First-principles data

According to r²SCAN+rVV10, GeS in P3m1, No. 156 has a mean Bader basin volume (Ge) of 21.6 Å³ and a mean Bader basin volume (S) of 25.9 Å³.